{"formula": "orthorhombic Ca₅Ga₂N₄", "sg": "Cmce, no. 64", "xc": "PBEsol", "calculated band gap [eV]": 0.00}
{"formula": "dolomite-type MgSn(BO₃)₂", "xc": "r2SCAN", "bulk modulus [GPa]": 154}